Calculated properties

Q: What does r²SCAN + SOC give for electron transport in BaCaGeS₄ [P2₁/m]?
A: The Seebeck coefficient at 900 K (doping 1e+18 per cm³) is -715 μV/K, the Seebeck coefficient at 900 K (doping 1e+19 per cm³) is -517 μV/K, the Seebeck coefficient at 900 K (doping 1e+20 per cm³) is -322 μV/K and the Seebeck coefficient at 900 K (doping 1e+21 per cm³) is -145 μV/K.

Task: estimate the r²SCAN + SOC result for electron transport in palladium(II) selenide (PdSe) [P4₂/m] (remark: The undoped crystal's own electrons and holes change the coefficient by 10 μV/K or more up to 10²⁰ per cm³ at 300 K, up to 10²⁰ at 600 K and up to 10²⁰ at 900 K, and the second set's often at heavier doping and lower temperature too. Those values, of which some even have their sign reversed, hang on the overlap, and on giving electrons and holes the same relaxation time. r2SCAN can close a real gap. HSE06 gives these bands a gap of 0.29 eV).
Answer: Seebeck coefficient at 900 K (doping 1e+18 per cm³) -38 μV/K, Seebeck coefficient at 900 K (doping 1e+19 per cm³) -40 μV/K, Seebeck coefficient at 900 K (doping 1e+20 per cm³) -59 μV/K and Seebeck coefficient at 900 K (doping 1e+21 per cm³) -87 μV/K

Task: estimate the HSE06 + SOC result for electron transport in Hg₂Cd₂ZnSe₅ [I4̄m2].
Answer: Seebeck coefficient at 900 K (doping 1e+18 per cm³) -310 μV/K and Seebeck coefficient at 900 K (doping 1e+19 per cm³) -149 μV/K

Q: What does r²SCAN + SOC give for hole carriers in Ca₂Bi₂O₂Se₃ [C2/m] (remark: The undoped crystal's own electrons and holes change the coefficient by 10 μV/K or more up to 10¹⁸ per cm³ at 900 K, and the second set's often at heavier doping and lower temperature too. Those values hang on the gap, and on giving electrons and holes the same relaxation time. r2SCAN usually makes a gap too narrow. HSE06 gives these bands a gap of 0.97 eV)?
A: The Seebeck coefficient at 900 K (doping 1e+18 per cm³) is 365 μV/K, the Seebeck coefficient at 900 K (doping 1e+19 per cm³) is 379 μV/K, the Seebeck coefficient at 900 K (doping 1e+20 per cm³) is 209 μV/K and the Seebeck coefficient at 900 K (doping 1e+21 per cm³) is 79 μV/K.

Q: What does HSE06 + SOC give for hole carriers in 6H-perovskite Ba₃ZnSb₂O₉?
A: The Seebeck coefficient at 900 K (doping 1e+18 per cm³) is 828 μV/K, the Seebeck coefficient at 900 K (doping 1e+19 per cm³) is 629 μV/K, the Seebeck coefficient at 900 K (doping 1e+20 per cm³) is 431 μV/K and the Seebeck coefficient at 900 K (doping 1e+21 per cm³) is 233 μV/K.

Task: estimate the HSE06 result for electron transport in CsPrS₂ [R3̄m].
Answer: Seebeck coefficient at 900 K (doping 1e+18 per cm³) -663 μV/K, Seebeck coefficient at 900 K (doping 1e+19 per cm³) -465 μV/K, Seebeck coefficient at 900 K (doping 1e+20 per cm³) -271 μV/K and Seebeck coefficient at 900 K (doping 1e+21 per cm³) -105 μV/K

Task: estimate the HSE06 + SOC result for hole carriers in Ba₂AlH₇ [C2/c].
Answer: Seebeck coefficient at 900 K (doping 1e+18 per cm³) 758 μV/K, Seebeck coefficient at 900 K (doping 1e+19 per cm³) 559 μV/K, Seebeck coefficient at 900 K (doping 1e+20 per cm³) 361 μV/K and Seebeck coefficient at 900 K (doping 1e+21 per cm³) 164 μV/K

Task: estimate the r²SCAN + SOC result for electrons in Ba4ZrN4 [P-1].
Answer: Seebeck coefficient at 900 K (doping 1e+18 per cm³) -652 μV/K, Seebeck coefficient at 900 K (doping 1e+19 per cm³) -458 μV/K, Seebeck coefficient at 900 K (doping 1e+20 per cm³) -264 μV/K and Seebeck coefficient at 900 K (doping 1e+21 per cm³) -102 μV/K

Task: estimate the HSE06 + SOC result for electron transport in Ga₂AlAsTe₃ [Cm].
Answer: Seebeck coefficient at 900 K (doping 1e+18 per cm³) -424 μV/K, Seebeck coefficient at 900 K (doping 1e+19 per cm³) -413 μV/K, Seebeck coefficient at 900 K (doping 1e+20 per cm³) -232 μV/K and Seebeck coefficient at 900 K (doping 1e+21 per cm³) -93 μV/K

Task: estimate the r²SCAN + SOC result for hole carriers in perovskite YGaO₃ [Pnma].
Answer: Seebeck coefficient at 900 K (doping 1e+18 per cm³) 904 μV/K, Seebeck coefficient at 900 K (doping 1e+19 per cm³) 706 μV/K, Seebeck coefficient at 900 K (doping 1e+20 per cm³) 508 μV/K and Seebeck coefficient at 900 K (doping 1e+21 per cm³) 311 μV/K

Q: What does HSE06 + SOC give for electron transport in Cu₂BeSnTe₄ [I4̄]?
A: The Seebeck coefficient at 900 K (doping 1e+18 per cm³) is -176 μV/K, the Seebeck coefficient at 900 K (doping 1e+19 per cm³) is -369 μV/K, the Seebeck coefficient at 900 K (doping 1e+20 per cm³) is -209 μV/K and the Seebeck coefficient at 900 K (doping 1e+21 per cm³) is -82 μV/K.

Q: What does r²SCAN + SOC give for holes in Ag2AlBS4 [I-4]?
A: The Seebeck coefficient at 900 K (doping 1e+18 per cm³) is 790 μV/K, the Seebeck coefficient at 900 K (doping 1e+19 per cm³) is 592 μV/K, the Seebeck coefficient at 900 K (doping 1e+20 per cm³) is 395 μV/K and the Seebeck coefficient at 900 K (doping 1e+21 per cm³) is 203 μV/K.

Task: estimate the HSE06 + SOC result for electrons in Ge4Se3S [Pmn21].
Answer: Seebeck coefficient at 900 K (doping 1e+18 per cm³) -650 μV/K, Seebeck coefficient at 900 K (doping 1e+19 per cm³) -487 μV/K, Seebeck coefficient at 900 K (doping 1e+20 per cm³) -296 μV/K and Seebeck coefficient at 900 K (doping 1e+21 per cm³) -134 μV/K

Task: estimate the r²SCAN + SOC result for electron transport in BaAuSb [P6₃/mmc] (remark: The undoped crystal's own electrons and holes change the coefficient by 10 μV/K or more up to 10¹⁹ per cm³ at 300 K, up to 10²⁰ at 600 K and up to 10²⁰ at 900 K, and the second set's often at heavier doping and lower temperature too. Those values, of which some even have their sign reversed, hang on the overlap, and on giving electrons and holes the same relaxation time. r2SCAN can close a real gap).
Answer: Seebeck coefficient at 900 K (doping 1e+18 per cm³) -21 μV/K, Seebeck coefficient at 900 K (doping 1e+19 per cm³) -25 μV/K, Seebeck coefficient at 900 K (doping 1e+20 per cm³) -60 μV/K and Seebeck coefficient at 900 K (doping 1e+21 per cm³) -89 μV/K

Task: estimate the HSE06 + SOC result for hole carriers in sodium chromate (Na₂CrO₄) [Cmcm].
Answer: Seebeck coefficient at 900 K (doping 1e+18 per cm³) 834 μV/K, Seebeck coefficient at 900 K (doping 1e+19 per cm³) 636 μV/K, Seebeck coefficient at 900 K (doping 1e+20 per cm³) 438 μV/K and Seebeck coefficient at 900 K (doping 1e+21 per cm³) 244 μV/K

Task: estimate the r²SCAN + SOC result for hole carriers in LiGaAs₂O₇ [C2].
Answer: Seebeck coefficient at 900 K (doping 1e+18 per cm³) 836 μV/K, Seebeck coefficient at 900 K (doping 1e+19 per cm³) 638 μV/K, Seebeck coefficient at 900 K (doping 1e+20 per cm³) 440 μV/K and Seebeck coefficient at 900 K (doping 1e+21 per cm³) 244 μV/K

Task: estimate the HSE06 + SOC result for hole carriers in LiSrBi [Pnma].
Answer: Seebeck coefficient at 900 K (doping 1e+18 per cm³) 140 μV/K, Seebeck coefficient at 900 K (doping 1e+19 per cm³) 274 μV/K and Seebeck coefficient at 900 K (doping 1e+20 per cm³) 137 μV/K

Q: What does r²SCAN + SOC give for electron transport in M-yttrium tantalate [C2/c]?
A: The Seebeck coefficient at 900 K (doping 1e+18 per cm³) is -780 μV/K, the Seebeck coefficient at 900 K (doping 1e+19 per cm³) is -582 μV/K, the Seebeck coefficient at 900 K (doping 1e+20 per cm³) is -384 μV/K and the Seebeck coefficient at 900 K (doping 1e+21 per cm³) is -191 μV/K.

Task: estimate the r²SCAN + SOC result for electron transport in Cs₃AuGe₄ [Pmmn] (remark: The undoped crystal's own electrons and holes change the coefficient by 10 μV/K or more up to 10¹⁸ per cm³ at 900 K, and the second set's often at heavier doping and lower temperature too. Those values hang on the gap, and on giving electrons and holes the same relaxation time. r2SCAN usually makes a gap too narrow. HSE06 gives these bands a gap of 1.24 eV).
Answer: Seebeck coefficient at 900 K (doping 1e+18 per cm³) -355 μV/K, Seebeck coefficient at 900 K (doping 1e+19 per cm³) -447 μV/K, Seebeck coefficient at 900 K (doping 1e+20 per cm³) -258 μV/K and Seebeck coefficient at 900 K (doping 1e+21 per cm³) -97 μV/K

Q: What does r²SCAN + SOC give for holes in Ta2PtSe7 [C2/m] (remark: The undoped crystal's own electrons and holes change the coefficient by 10 μV/K or more up to 10²⁰ per cm³ at 300 K, up to 10²¹ at 600 K and up to 10²¹ at 900 K, and the second set's often at heavier doping and lower temperature too. Those values, of which some even have their sign reversed, hang on the overlap, and on giving electrons and holes the same relaxation time. r2SCAN can close a real gap. HSE06 gives these bands no gap)?
A: The Seebeck coefficient at 900 K (doping 1e+18 per cm³) is -11 μV/K, the Seebeck coefficient at 900 K (doping 1e+19 per cm³) is -11 μV/K, the Seebeck coefficient at 900 K (doping 1e+20 per cm³) is -7 μV/K and the Seebeck coefficient at 900 K (doping 1e+21 per cm³) is 44 μV/K.

Task: estimate the r²SCAN + SOC result for hole carriers in SrZn₂P₂ [P3̄m1] (remark: The undoped crystal's own electrons and holes change the coefficient by 10 μV/K or more up to 10¹⁸ per cm³ at 900 K, and the second set's often at heavier doping and lower temperature too. Those values hang on the gap, and on giving electrons and holes the same relaxation time. r2SCAN usually makes a gap too narrow. HSE06 gives these bands a gap of 1.45 eV).
Answer: Seebeck coefficient at 900 K (doping 1e+18 per cm³) 589 μV/K, Seebeck coefficient at 900 K (doping 1e+19 per cm³) 428 μV/K, Seebeck coefficient at 900 K (doping 1e+20 per cm³) 240 μV/K and Seebeck coefficient at 900 K (doping 1e+21 per cm³) 96 μV/K

Task: estimate the r²SCAN + SOC result for hole carriers in elpasolite cesium silver bismuth chloride.
Answer: Seebeck coefficient at 900 K (doping 1e+18 per cm³) 665 μV/K, Seebeck coefficient at 900 K (doping 1e+19 per cm³) 466 μV/K, Seebeck coefficient at 900 K (doping 1e+20 per cm³) 270 μV/K and Seebeck coefficient at 900 K (doping 1e+21 per cm³) 82 μV/K

Task: estimate the HSE06 + SOC result for hole carriers in InGa₂N₃ [Cmc2₁].
Answer: Seebeck coefficient at 900 K (doping 1e+18 per cm³) 758 μV/K, Seebeck coefficient at 900 K (doping 1e+19 per cm³) 560 μV/K, Seebeck coefficient at 900 K (doping 1e+20 per cm³) 363 μV/K and Seebeck coefficient at 900 K (doping 1e+21 per cm³) 176 μV/K

Q: What does r²SCAN + SOC give for electron transport in lithium monosilicide (LiSi) [I4₁/a] (remark: The undoped crystal's own electrons and holes change the coefficient by 10 μV/K or more up to 10¹⁹ per cm³ at 300 K, up to 10²⁰ at 600 K and up to 10²⁰ at 900 K, and the second set's often at heavier doping and lower temperature too. Those values hang on the gap, and on giving electrons and holes the same relaxation time. r2SCAN usually makes a gap too narrow. HSE06 gives these bands a gap of 0.23 eV)?
A: The Seebeck coefficient at 900 K (doping 1e+18 per cm³) is -28 μV/K, the Seebeck coefficient at 900 K (doping 1e+19 per cm³) is -42 μV/K, the Seebeck coefficient at 900 K (doping 1e+20 per cm³) is -144 μV/K and the Seebeck coefficient at 900 K (doping 1e+21 per cm³) is -115 μV/K.

Task: estimate the HSE06 + SOC result for electrons in BiSbS3 [Pnma].
Answer: Seebeck coefficient at 900 K (doping 1e+18 per cm³) -603 μV/K, Seebeck coefficient at 900 K (doping 1e+19 per cm³) -406 μV/K, Seebeck coefficient at 900 K (doping 1e+20 per cm³) -212 μV/K and Seebeck coefficient at 900 K (doping 1e+21 per cm³) -51 μV/K

Task: estimate the HSE06 + SOC result for hole carriers in ZrGeTeSe₃ [Cmc2₁].
Answer: Seebeck coefficient at 900 K (doping 1e+18 per cm³) 430 μV/K, Seebeck coefficient at 900 K (doping 1e+19 per cm³) 360 μV/K, Seebeck coefficient at 900 K (doping 1e+20 per cm³) 178 μV/K and Seebeck coefficient at 900 K (doping 1e+21 per cm³) 55 μV/K

Q: What does r²SCAN + SOC give for electron transport in β-sodium thioantimonate?
A: The Seebeck coefficient at 900 K (doping 1e+18 per cm³) is -714 μV/K, the Seebeck coefficient at 900 K (doping 1e+19 per cm³) is -516 μV/K, the Seebeck coefficient at 900 K (doping 1e+20 per cm³) is -321 μV/K and the Seebeck coefficient at 900 K (doping 1e+21 per cm³) is -142 μV/K.

Task: estimate the r²SCAN + SOC result for hole carriers in Ba₂LaSbO₆ [C2/m] (remark: The holes are so heavy that they may hop rather than move in bands, which the calculation assumes).
Answer: Seebeck coefficient at 900 K (doping 1e+18 per cm³) 885 μV/K, Seebeck coefficient at 900 K (doping 1e+19 per cm³) 687 μV/K, Seebeck coefficient at 900 K (doping 1e+20 per cm³) 489 μV/K and Seebeck coefficient at 900 K (doping 1e+21 per cm³) 291 μV/K

Task: estimate the r²SCAN + SOC result for electron transport in BaAu₂SnSeS₃ [P1] (remark: The undoped crystal's own electrons and holes change the coefficient by 10 μV/K or more up to 10¹⁸ per cm³ at 900 K, and the second set's often at heavier doping and lower temperature too. Those values hang on the gap, and on giving electrons and holes the same relaxation time. r2SCAN usually makes a gap too narrow. HSE06 gives these bands a gap of 1.42 eV).
Answer: Seebeck coefficient at 900 K (doping 1e+18 per cm³) -543 μV/K, Seebeck coefficient at 900 K (doping 1e+19 per cm³) -374 μV/K, Seebeck coefficient at 900 K (doping 1e+20 per cm³) -201 μV/K and Seebeck coefficient at 900 K (doping 1e+21 per cm³) -91 μV/K

Task: estimate the r²SCAN + SOC result for electron transport in NaMg(SO₄)F·2H₂O [P2₁/m].
Answer: Seebeck coefficient at 900 K (doping 1e+18 per cm³) -554 μV/K, Seebeck coefficient at 900 K (doping 1e+19 per cm³) -356 μV/K and Seebeck coefficient at 900 K (doping 1e+20 per cm³) -171 μV/K

Task: estimate the HSE06 + SOC result for electron transport in InSbTe₃ [R3m].
Answer: Seebeck coefficient at 900 K (doping 1e+18 per cm³) -87 μV/K, Seebeck coefficient at 900 K (doping 1e+19 per cm³) -116 μV/K, Seebeck coefficient at 900 K (doping 1e+20 per cm³) -218 μV/K and Seebeck coefficient at 900 K (doping 1e+21 per cm³) -108 μV/K

Q: What does r²SCAN + SOC give for electron transport in tetragonal Ruddlesden-Popper Sr₃Hf₂O₇ [I4/mmm]?
A: The Seebeck coefficient at 900 K (doping 1e+18 per cm³) is -595 μV/K, the Seebeck coefficient at 900 K (doping 1e+19 per cm³) is -398 μV/K, the Seebeck coefficient at 900 K (doping 1e+20 per cm³) is -206 μV/K and the Seebeck coefficient at 900 K (doping 1e+21 per cm³) is -81 μV/K.